Q: What does r2SCAN meta-GGA give for Hf5BSb3 (P63/mcm)?
A: The density is 12.09 g/cm³, the energy above competing phases is -10 meV/atom, the cohesive energy is 5.75 eV/atom and the states at Fermi level is 0.29 per eV per atom.